Computed values

BEEF-vdW run on tetragonal Ba2SnP2F2 (P-4m2, tetragonal) finished: magnetic moment = 0.00 μB per atom
GGA-PBEsol run on cubic Pd2InAl (Fm-3m, cubic) finished: volume = 15.7 Å³ per atom
HSE run on orthorhombic BaIn2Br4 (Pmmn, orthorhombic) finished: computed band gap = 1.97 eV
r2SCAN+rVV10 with independent particles and HSE06's gap, at long wavelengths run on triclinic PtSc6Br10 (P-1, triclinic) finished: long-wave birefringence by independent particles = 0.107, long-wave refractive index by independent particles = 2.64